TaNbC (tantalum niobium carbide) [P3m1], neutral Ta-site vacancy, 27-atom host supercell by PBE → mean outward shift of the defect site's first shell of neighbours 0.084 Å, largest shift of a host atom 0.084 Å
CoNiSi [Pnma], (010) surface, 7.3 Å film by PBEsol → density of states within about 0.2 eV of the Fermi level 1.008 states/eV per atom
low-temperature Mn$_4$Al$_{11}$, Al-site Ge (site 3 of 6), on 1 of 22 sublattice sites by RPBE → net spin moment of the cell 1.002 μB, largest spin moment on one atom 1.063 μB
PtSnSe (platinum tin selenide) [P2$_1$3], (001) facet, film 9.5 angstroms in thickness by PBE → surface energy 0.72 J/m²
LiCu$_2$F$_5$ (lithium copper fluoride) [Cmcm], (001) facet, film 14.6 angstroms in thickness by r2SCAN → magnetic moment 0.25 μB per atom
tellurium-I, (0001) facet, film 10.0 angstroms in thickness by r2SCAN (remark: doubtful: it includes the strain energy of another functional's geometry) → surface energy 0.38 J/m²
HfAgGe (hafnium silver germanide) [I4/mmm], neutral Hf self-interstitial, 30-atom cell, chemical potentials of the pure elements by PBE (remark: doubtful: it includes the strain energy of another functional's geometry) → formation energy 4.58 eV
CsCl-type TiRu, Ti-site Zr, on 1 of 16 sublattice sites by r2SCAN → density of states within about 0.4 eV of the Fermi level 0.249 states/eV per atom